Calculated properties

Task: estimate the DFT-LDA result for Co2GeSi [P4/mmm].
Answer: volume 11.0 Å³ per atom

Task: estimate the PBEsol+D3(BJ) result for ordered AlSe₀.₅S₀.₅ [No. 160].
Answer: hole mass (harmonic mean over directions) 0.437 m_e, shear modulus (Hill average) 23.07 GPa, Young's modulus (Hill average) 57.62 GPa, elastic constant C11 105.4 GPa and elastic constant C12 27.80 GPa